formula  space group  system  method  remark  volume [Å³/atom]
AlZn3Pd4  I4/mmm  -  r2SCAN+SOC  -  14.0
Sn2NbSe3S3  R3  -  r2SCAN+D3(BJ)  -  24.3
Fe2VTiTa4  P4/mmm  -  MACE-MPA-0 (machine-learned potential)  -  15.6
Ta3VCo2  Fmm2  +1.5% uniaxial strain along [001]  MACE-MPA-0 (machine-learned potential)  -  15.1
Pt3TaS3Se5  P3m1  -  r2SCAN+D3(BJ)  -  20.8
In2MgGeN4  Pmm2  -  DFT (r2SCAN)  -  13.3
Sn2CaBa3O9  P-3m1  -  MACE-MPA-0 (machine-learned potential)  -  15.8
AlScLu2O6  C2/m  uniaxial strain ∥ [010]: +3%  DFT (PBEsol)  -  11.2
SnHf2S5Se  P3m1  -  r2SCAN+rVV10  -  23.0
Cu2BiScSe4  Amm2  -  DFT (r2SCAN)  -  25.1
Au5Ta  P4/mmm  uniaxial strain ∥ [100]: -1.5%  DFT (r2SCAN)  -  17.5
NiPt7  I4/mmm  -  EAM (force field)  not the ground state  14.5
PbHgCu2S3Se  Cm  -  vdW-DF2  -  26.2
CrLa2MgO6  R-3  -  DFT (PBEsol)  -  11.5
Ta4ReTe10  Cm  -  r2SCAN+rVV10  -  26.8
PbCa2  Pnma  -  DFT (r2SCAN)  doubtful: two programs disagree under PBEsol  32.7